DFT results

RbAgPo [P63/mmc]; r2SCAN+rVV10; DOS at the Fermi level (SOC included): 0.001 per eV per atom